Calculated properties

When the Ti_i defect in SiTi (Pnma) (displacing one Si atom from its lattice site) is calculated with RPBE (remark: it's magnetic in only some functionals), the local magnetic moment of the Ti defect atom, positive when parallel to the cell's total moment is 0.00 μ_B.